First-principles data

| compound | symmetry | case | functional | remark | result |
|---|---|---|---|---|---|
| amorphous SnO$_{2}$ network | - | reaction Sn-O + NH3 → Sn-NH2 + H-O of one molecule with one Sn-O bond, lowest found in a search over such bonds | PBE0-D3(BJ) on r²SCAN+rVV10 geometries | barely checked against measurements; a learned potential made the glass; probably about 0.2 eV too low, to judge by coupled cluster on molecules; the search is unsure in glasses with a metal; the attacked bond doesn't fully break | transition-state energy (relative to the free gas and the empty glass) -0.25 eV |
| wurtzite GaN | - | (Fe$_{Ga}$ + In$_{Ga}$) complex, charge +1, spin 2, about Cs symmetry, nucleus: N with 1 Fe at 1.94 Å and 3 Ga at 1.98 to 1.99 Å, 1.94 Å from the atom with the most spin | PBEsol on HSE06 geometries | - | isotropic ¹⁴N hyperfine coupling a 4.40 MHz; axial ¹⁴N hyperfine coupling b (A∥ = a + 2b) -1.03 MHz; quadrupole coupling eQVzz/h of ¹⁴N 0.60 MHz; net spin on the atom (in its Voronoi cell) 0.145 electrons |
| WC | P-6m2 | He migration by the interstitial mechanism, in the fastest direction, along [001], under 1 bar of He, as if the solution stayed dilute and no compound formed | r²SCAN+rVV10 + harmonic transition-state theory on rescaled r²SCAN geometries and vibrations | not checked against measurements | log10 of the permeability in atoms/(m s) (100 °C) -73.3; log10 of the permeability in atoms/(m s) (400 °C) -33.5; log10 of the permeability in atoms/(m s) (800 °C) -15.0 |
| amorphous indium gallium oxide with an atomic In:Ga ratio of 3:1 | - | O atom (neighbours Ga at 1.87 Å (which has 4 O), Ga at 1.92 Å (4 O), In at 2.33 Å (6 O), In at 2.34 Å (5 O); 2.58 Å from the defect) at an O vacancy (charge +2; the missing O was bonded to 2 In and 2 Ga; nearest metals Ga at 2.2 Å, Ga at 2.3 Å, In at 2.3 Å, In at 2.4 Å and Ga at 3.6 Å) | r2SCAN | such values missed their lab check; a learned potential made the glass | quadrupole coupling C_Q of ¹⁷O 3.49 MHz; field-gradient asymmetry η 0.11 |
| interstitial O near the interface of HfSiO4 on Si(001) | - | 7.1 Å into the amorphous HfSiO4 from interface 2, the lower (001) face of Si against HfSiO4, bonded to 1 Hf + 1 O at charge 0, bonded to 1 Hf + 1 Si at charge -2, Fermi level at the VBM of Si, against O2 molecules | HISS | one site in one model; not checked against measurements | formation energy (charge 0) 1.53 eV; formation energy (charge -2) -1.22 eV |
| α-cristobalite SiO$_{2}$(101) slab bearing 4.9 single silanols (≡Si-OH) per square nanometer of surface | - | band of the rock of CH3 bonded to N (mixed with the antisymmetric N-C stretch of CH3 bonded to N; the 2nd highest in wavenumber of 3 such; 8 modes per cell) at the reacting site after the step O-H* + Mo(NMe2)4 → O-Mo(NMe2)3* + HNMe2, 1.6 nm² cell | r²SCAN+rVV10 | such values missed their lab check in r2SCAN+rVV10; the product may have lower forms | harmonic wavenumber (intensity-weighted mean) 1065 cm-1; harmonic wavenumber with D in place of H 835 cm-1 |
| O diffusion along the Σ19 (331)[1-10] symmetric tilt grain boundary in fcc Cu | - | - | r2SCAN | this method missed its lab check | migration barrier of the interstitial O (along [1-10]) 0.16 eV; migration barrier of the interstitial O (along [11-6]) 1.21 eV |
| hydroxylated monoclinic HfO$_{2}$($\bar{1}$11) slab carrying 2.3 bridging and 2.3 terminal OH groups per square nanometer | - | band of the Hf-O stretch of OH bonded to Al and Hf (one mode per cell) at the reacting site after the step O-H* + AlEt3 → O-AlEt2* + C2H6, 1.3 nm² cell | r²SCAN+rVV10 | such values missed their lab check in r2SCAN+rVV10; the product may have lower forms | harmonic wavenumber 434 cm-1; harmonic wavenumber with D in place of H 405 cm-1 |
| pristine Ru(0001) | - | band of the antisymmetric Ru-N stretch of N bonded to two C and two Ru (mixed with the skeletal bend at N bonded to two C and two Ru; one mode per cell) at the reacting site after the step NMe2* → MeN=CH2* + H* (earlier: NMe2 is adsorbed alone), 1.0 nm² cell | rev-vdW-DF2 | the product may have lower forms | mean length of the stretching bonds 2.105 Å |
| wurtzite ZnO | P63mc | Au on Zn's site, charge +1, Au relaxed off the site, no free-carrier scattering, 1e20 defects/cm³ | HSE06 (partly with r²SCAN force constants) + T-matrix and Boltzmann transport | the same calculation in r2SCAN missed its lab check on dopants that give free carriers; the defect's scattering is probably a little low | mean phonon-defect scattering rate from the force-constant change alone (1.5 THz) 1.9 ns⁻¹; mean phonon-defect scattering rate from the force-constant change alone (2 THz) 8.3 ns⁻¹; mean phonon-defect scattering rate from the force-constant change alone (3 THz) 44 ns⁻¹; mean phonon-defect scattering rate from the force-constant change alone (4 THz) 49 ns⁻¹ |
| bare θ-TaN(0001), ending in Ta | - | ordered monolayer of the thiol C10H5F17S (R-SH → RS* + ½ H2, R = 1H,1H,2H,2H-perfluorodecyl) | optB88-vdW on rev-vdW-DF2 geometries | not checked against measurements; the uncoated surface has a lower, rebuilt form; a small difference, which magnifies errors | reaction energy per added molecule (on going from 2.69 to 3.36 per nm², negative if favourable) -3.9 eV; reaction energy per added molecule (on going from 3.36 to 3.84 per nm², negative if favourable) -4.5 eV |
| indium vacancy near the interface of (110)-oriented In$_{0.5}$Ga$_{0.5}$As with Al$_{2}$O$_{3}$ | - | 2.6 Å into the In0.5Ga0.5As from interface 2, the lower (110) face of In0.5Ga0.5As against Al2O3, at a site bonded to 4 As | HSE06 | one site in one model; one charge is only metastable; includes a wider rearrangement of the stack; the defect moves or rebonds away from this site; not converged with the cell's size; a charge may be bound only by the small cell; an unsure charge correction; this method missed its lab check; includes rebonding | mass-weighted displacement ΔQ between the charge states (-1/-3) 10.6 amu^½ Å |
| CuI | F-43m | in tension along [111], other stresses relaxed | r2SCAN | - | transverse strain (perpendicular to the load and to [1-10], at 13.8% tensile strain) -2.7 %; transverse strain (perpendicular to the load and to [1-10], at 14.4% tensile strain) -2.6 %; transverse strain (perpendicular to the load and to [1-10], at 15% tensile strain) 0.9 % |
| ZrSiO4 | I41/amd | F on O's site next to P on Si's site, charge +1, spin 1/2, about Cs symmetry, nucleus: Zr with 7 O at 2.11 to 2.27 Å and 1 F at 2.23 Å, 3.53 Å from the atom with the most spin | HSE06 | this charge is never the stable one; the isotropic part is numerically unsure by about 3 MHz; the isotropic part lacks core polarization | principal ⁹¹Zr hyperfine value (smallest in size) -7.76 MHz; principal ⁹¹Zr hyperfine value (middle in size) -7.92 MHz; principal ⁹¹Zr hyperfine value (largest in size) -13.7 MHz |
| diamond cubic Si | Fd$\bar{3}$m | (B$_{Si}$ + Ga$_{Si}$) complex, net spin 1 μB at charge -1 and 0 μB at charge -2 | HSE06 | the pair isn't bound at some charges | mass-weighted displacement ΔQ between the charge states (-1/-2) 1.33 amu^½ Å; largest displacement of an atom between the charge states (-1/-2) 0.11 Å |
| MgO | Fm-3m | Li on Mg's site next to Na on Mg's site, charge 0, spin 1, about C2v symmetry, nucleus: Na with 6 O at 2.20 to 2.27 Å, part of the defect, 2.27 Å from the atom with the most spin | DD-PBE0 on HSE06 geometries | HSE06, which gave the structure, may spread the hole too far | quadrupole coupling eQVzz/h of ²³Na -3.31 MHz; net spin on the atom (in its Voronoi cell) 0.005 electrons |
| amorphous indium gallium oxide with an atomic In:Ga ratio of 1:2 | - | In atom (bonded to 6 O at 2.09 to 2.35 Å), defect-free, quenched sample 3 | LAK on r²SCAN geometries | such values missed their lab check, which had only other elements; a learned potential made the glass | quadrupole coupling C_Q of ¹¹⁵In -165 MHz |
| reaction SiH$_{2}$Cl$_{2}$* → SiHCl$_{2}$* + H* on Si-terminated IrSi(011) (axes b < a < c) precovered with 7.6 Si per nm² | - | 1.57 nm² cell | rev-vdW-DF2 | this method missed its lab check on clean surfaces' barriers; a pose with a barely broken bond is lower; an adsorbed state may be short-lived | reverse activation barrier from the separately adsorbed products 1.12 eV |
| solid Mn(C2H12B2N)2 (C2H12B2N has SMILES [BH3-][N+]([BH3-])(C)C) | - | molecular crystal, space group I-42d, 4 formula units per primitive cell | r²SCAN+rVV10//rev-vdW-DF2 | the same calculation in rev-vdW-DF2 missed its lab check on differences between like compounds | static sublimation energy (no vibrations) 97.6 kJ/mol; sublimation enthalpy at 298 K 93.5 kJ/mol |
| clean silver (111) surface | - | ordered monolayer of the carboxylic acid C12H22O2 (R-COOH → RCOO* + ½ H2, R = undec-10-enyl), 3.97 molecules per nm², 2 per cell | rev-vdW-DF2 | this kind of calculation missed its lab check; such changes were mostly too negative | change in work function on coating 0.15 eV |
| CuAu-I ordered InGaAs$_{2}$ | P$\bar{4}$m2 | (Si$_{Ga}$ + Zn$_{Ga}$) complex, In and Ga in alternate (001) planes (the real alloy is mostly random), charge 0, Cs symmetry, local vibrational mode: the 3rd highest of 3 | PBEsol at r²SCAN's lattice | - | harmonic wavenumber (64-site cell, one k-point) 335 cm-1 |
| gaseous Ni(vtms)(CO)2 | - | name: dicarbonyl(vinyltrimethylsilane)nickel | binary-encounter-Bethe (BEB) theory on G0W0 levels//ωB97X-D3(BJ) | not checked against measurements | peak total electron-impact ionization cross section 28.2 Å²; electron energy at the peak of the ionization cross section 82 eV |
| zinc-blende InP | F-43m | P on In's site next to interstitial H, charge +1, C3v symmetry, local vibrational mode: the 8th highest of 9 found about its light atoms, in a phonon gap | r2SCAN | further local modes may be missing | share of the mode's kinetic energy (on a nearby In, the 3rd highest in share of 3 such) 0.05; angle of the motion from a ⟨111⟩ direction (for the defect's P) 1 degrees |
| S-doped 3C-SiC (F-43m, 7.6×10²⁰ cm⁻³, 1.56% of Si sites substituted) | - | periodic array of neutral dopants, at the undoped r2SCAN lattice, site symmetry -43m | r2SCAN | not checked against measurements; another form is close in energy, and other methods may prefer it | mean nearest-neighbor distance of S 1.819 Å; displacement of S from the lattice site 0.00 Å; mean nearest-neighbor distance of the replaced atom in the undoped host 1.887 Å; mean linear lattice strain if the cell were freed -0.081 %; linear lattice strain per dopant density -1.07 Å³; theoretical change in the band gap from the dopants' lattice strain alone -0.002 eV |